We ran r²SCAN+rVV10 on the reaction [C2H3O2]* + Ta(NMe2)5 → NMe2* + [C2H3O2]Ta(NMe2)4 (Ta(NMe2)5 = pentakis(dimethylamido)tantalum) at a full inhibitor layer of acetic acid (bound by AcOH + OH* → C2H3O2* + H2O; 3.4 per nm²), less one molecule per cell, on amorphous SiO₂ with 4.1 OH per 100 Å² of surface (in-plane cell area 1.45 nm²) (remark: not checked against measurements; one patch of a glass that a learned potential made; the separated products may be too high; the slab has a lower form) and found that its reaction energy (from the separated reactants to the separated products) is -0.36 eV. We ran rev-vdW-DF2 on Al(C₂H₅)₂F* on Al/Co-terminated CoAl(110) (remark: this method missed its lab check; some starts fell apart, so it may be short-lived) and found that its adsorption energy (negative if bound) is -1.81 eV and its formation energy (against Al(s), CH4(g), HF(g) and H2(g)) is -0.30 eV. When cleavage of hydrogen from surface-bound CH₃CH₂CH₂, with CH₃CH₂CH and H both staying adsorbed, on θ-CuAl₂(001) terminated by aluminum is calculated with optB88-vdW//rev-vdW-DF2 (remark: not checked against measurements), the reaction energy (each species adsorbed separately) is -0.02 eV. When a C atom (bonded to O and 2 C, and to Co of the surface; one of 2 alike) of intact adsorbed acetylacetone (enol) on adsorbate-free Co(0001) (surface coverage 1.19 nm⁻²) is calculated with PBEsol ΔSCF on r²SCAN+rVV10 geometries (remark: its lab check passed, but had no case like this), the core-level C 1s binding energy (from the Fermi level, calibrated to one measured line) is 285.56 eV. We ran optB88-vdW//rev-vdW-DF2 on the reaction Ta(NH)F3* → Ta(HF)NF2* on N-terminated ε-TaN(10-11) (remark: the same calculation in rev-vdW-DF2 missed its lab check; a lower path, on which other bonds change too, may exist; the barrier may be too low, as DFT didn't follow the whole path; a much lower path may exist) and found that its activation barrier from the adsorbed reactant is 2.49 eV. We ran r²SCAN+rVV10 on a 3-atom ruthenium nucleus on the clean monoclinic HfO₂(1̄11) surface (most stable configuration found, no reaction with the surface) (remark: this method missed its lab check) and found that its energy per atom relative to the bulk metal is 2.95 eV and its binding energy per atom against free atoms (positive if bound) is 3.72 eV. When an O atom (bonded to 1 In and 2 Ga; 2.67 Å from the defect) at interstitial H (charge -1; as H on metal; nearest metals Ga at 1.6 Å, In at 1.9 Å, Ga at 2.7 Å, In at 2.9 Å and Ga at 3.0 Å) in a-InGaO (In:Ga = 1:1) is calculated with r²SCAN (remark: not checked against measurements; a learned potential made the glass; usually not the lowest form at this charge; without the cell's charged background, about 0.2 eV higher per unit of positive charge; with the core hole its sign may differ), the initial-state O 1s binding-energy shift (relative to its element's mean in the defect-free film) is 0.04 eV and the initial-state O 1s binding-energy shift (relative to the same atom without the defect) is 0.02 eV. We ran r²SCAN + Landauer transport on Zn occupying Ru sites at a symmetric tilt boundary in CsCl-type RuAl (Σ = 5, boundary plane (310), tilt axis [001]) (solute coverage 1.18 atoms/nm²) (remark: this method missed its lab check on pure metals' clean boundaries; may not be converged) and found that its specific resistance added to the clean boundary's is -0.21 fΩ m², its specific resistance is 2.18 fΩ m², its mean electron reflection probability is 74.0 % and its Landauer conductance per area is 0.3397 ×10¹⁵ S/m². When a C atom (in C9H17HfN2; bonded to H, 2 C and Hf; one of 5 alike) of reacted HfCp(NMe2)3 (split into C9H17HfN2 (on Mo and O) and C2H6N (on Mo)) on Mo(110), with half a layer of O in threefold hollows (2×1) (coverage 0.89 per nm²) is calculated with r²SCAN ΔSCF on r²SCAN+rVV10 geometries (remark: its lab check passed, but had no case like this; other products may be lower), the core-level C 1s binding energy (from the Fermi level, calibrated to one measured line) is 284.80 eV. When a two-atom system of uncharged S and Au in free space (lowest-energy electronic solution found) is calculated with scalar-relativistic r²SCAN, the highest occupied orbital energy (0.3 Å apart) is -3.99 eV, the highest occupied orbital energy (0.35 Å apart) is -3.34 eV, the highest occupied orbital energy (0.4 Å apart) is -2.79 eV, the highest occupied orbital energy (0.45 Å apart) is -2.42 eV, the highest occupied orbital energy (0.5 Å apart) is -2.20 eV and the highest occupied orbital energy (0.6 Å apart) is -2.06 eV. When a Ga atom (neighbours O at 1.87, 1.89, 1.89 and 2.01 Å; nearest metal Ga at 2.86 Å; 1.73 Å from the defect) at an O vacancy (charge +1; the missing O was bonded to 3 Ga; nearest metals Ga at 1.7 Å, Ga at 1.9 Å, Ga at 2.4 Å, Ga at 3.3 Å and Ga at 3.6 Å) in amorphous form of Ga₂O₃ is calculated with LAK on r²SCAN geometries (remark: not checked against measurements; a learned potential made the glass; the isotropic part lacks core polarization; this form is never the stable one in HSE06), the isotropic ⁶⁹Ga hyperfine coupling is 956 MHz, the principal ⁶⁹Ga hyperfine value (smallest in size) is 915 MHz, the principal ⁶⁹Ga hyperfine value (middle in size) is 918 MHz and the principal ⁶⁹Ga hyperfine value (largest in size) is 1037 MHz. We ran rev-vdW-DF2//r²SCAN+rVV10 on H/In₂O₃(111) (bixbyite, 13.5 atoms nm⁻² adsorbed on the clean surface) (1.78 nm² slab cell) (remark: a rebuilt layer, which a real surface needn't reach; electrons probably enter the slab's conduction band, so it's sensitive to the cell and method) and found that its shift of the vacuum level from the unmodified surface (against the potential deep in the slab) is -0.70 eV. We ran RPBE on S substituting for Al at the Σ3 (112)[1-10] symmetric tilt grain boundary in L12 Al3Sc (one solute atom per 1.64 nm²) (remark: not checked against measurements) and found that its segregation energy from a substitutional site in bulk Al3Sc (negative if bound) (most stable site) is -1.26 eV. When a Ga atom (bonded to 6 O; 2.44 Å from the defect) at interstitial H (charge +1; as a hydroxyl; nearest metals Ga at 2.4 Å, In at 2.6 Å, Zn at 2.6 Å, Ga at 2.8 Å and In at 3.1 Å) in amorphous InGaZnO_x (In/Ga/Zn molar ratio 3/2/1) is calculated with r²SCAN (remark: such values missed their lab check; a learned potential made the glass), the quadrupole coupling C_Q of ⁷¹Ga is 6.4 MHz and the field-gradient asymmetry η is 0.39. We ran CCSD(T)//ωB97X-D3(BJ) on the electron-induced dipolar dissociation of gaseous GaF₂I into F⁻ and GaFI⁺ (remark: not checked against measurements) and found that its thermochemical threshold energy at 0 K is 9.92 eV. When sphalerite-structure AlN:(Mg,Ta) with 8.33 at.% Mg and 4.17 at.% Ta relative to all cations (cell and ions relaxed to zero stress, single Al₄₂Mg₄Ta₂N₄₈ SQS cell) is calculated with r²SCAN+rVV10 (remark: not checked against measurements), the energy relative to the wurtzite phase is 94.2 meV per formula unit. When S on Si's site next to interstitial N in diamond cubic Si (space group Fd-3m) (charge +1, Cs symmetry, local vibrational mode: the highest of 3) is calculated with r²SCAN, the share of the mode's kinetic energy (on the defect's N) is 0.81, the share of the mode's kinetic energy (on a Si 1.71 Å from the defect's N) is 0.08, the share of the mode's kinetic energy (on a Si 1.73 Å from the defect's N) is 0.06, the share of the mode's kinetic energy (on a Si 1.76 Å from the defect's N) is 0.04 and the angle of the motion from a ⟨111⟩ direction (for the defect's N) is 10 degrees. We ran rev-vdW-DF2//r²SCAN+rVV10 on RuCp2 adsorbed on a free monolayer of MoS2, with one top S in 16 missing (molecular adsorbate, areal density 0.72 nm⁻²) (remark: not checked against measurements; the gap nearly closes, so it's sensitive to the cell and method) and found that its adsorption energy (negative if bound) is -0.52 eV. When a Siᵢ center in beta-Si₃N₄ (space group P6₃/m) (charge -3, C3h symmetry, atom: the defect's Si, with 3 Si and 3 N as neighbours) is calculated with HSE06 at r²SCAN's lattice, the single-atom (Einstein) wavenumber (stiffest axis, with all other atoms held) is 454 cm-1. When the self-trapped-hole peroxide state (q = +2) in a-In-Ga-Zn-O with In:Ga:Zn = 3:1:1 (averaged over VBM sites) is calculated with HSE (remark: a learned potential made the glass; not checked against measurements, and a related check on crystals missed), the transition level below conduction band (+2/0) is 1.36 eV and the transition level above valence band (+2/0) is 0.86 eV. When an adlayer of atomic Mo on Mo/N-terminated β-Mo2N(001) (slab cell with a surface area of 1.08 nm²) is calculated with rev-vdW-DF2 (remark: not checked against measurements; at best metastable in rev-vdW-DF2; lies above a mixture of thinner and denser layers in rev-vdW-DF2), the mean formation energy per adsorbate (11.1 per nm², against Mo(s)) is 0.87 eV. When one N2 molecule in amorphous HfSiO₄ network (energetically preferred site in one glass model, centered 2.59 Å from the nearest atom of the unperturbed network, closest approach N–O at 2.65 Å, guest at rest) is calculated with r²SCAN+rVV10 (remark: a learned potential made the glass), the Bader charge of the molecule is -0.02 e, the bond length in the molecule is 1.111 Å, the largest displacement of an atom of the glass is 0.14 Å and the strain energy of the glass is 0.05 eV. When gaseous HfEt (name: ethylhafnium) is calculated with B2GP-PLYP-D3(BJ)//ωB97X-D3(BJ) (remark: not checked against measurements), the vertical ionization energy is 6.27 eV and the adiabatic ionization energy (the cation is rearranged) is 6.26 eV. When CH₃C(C)CH₂* → CH₃C(C)CH* + H* on Ni(111) is calculated with harmonic transition-state theory on rev-vdW-DF2 (remark: this method missed its lab check on barriers), the log10 of the forward rate constant in s⁻¹ (200 °C) is 9.0, the log10 of the forward rate constant in s⁻¹ (300 °C) is 9.7, the log10 of the forward rate constant in s⁻¹ (400 °C) is 10.3 and the log10 of the backward rate constant in s⁻¹ (300 °C, per site at unit coverages) is 8.0.